DFT results

| Crystal | Space group | System | Functional | Result |
|---|---|---|---|---|
| Al$_2$(CN$_2$)$_3$ | R$\bar{3}$c | - | r²SCAN | net magnetic moment 0.0 μB per atom |
| lanthanum gallium molybdenum oxide La$_2$GaMoO$_6$ | P2$_1$/c | transition: Néel | r2SCAN linear response, mean field | mean-field Néel temperature by linear response 686 K |